First-principles data

formula & symmetry & method & shear modulus [GPa] & Young's modulus [GPa] \\
\hline
Al2SnSe & I-42d & r2SCAN meta-GGA & 28 & 71 \\
monoclinic Mn5Co4O10 & Cc & r2SCAN+U & 39 & 107 \\
LuCo2Si2 & I4/mmm & r2SCAN meta-GGA & 111 & 272 \\
tetragonal ScBaSi & P4/nmm & r2SCAN+rVV10 & 19 & 50 \\
hexagonal Ta2Sn3O6 & P63/mcm & r2SCAN+rVV10 & 30 & 82 \\
orthorhombic CuSiO3 & Pnma & r2SCAN+U & 69 & 181 \\
triclinic Tm11S14 & P-1 & r2SCAN meta-GGA & 50 & 123 \\
monoclinic K7CN2 & C2/m & DFT (PBEsol) & 1 & 4 \\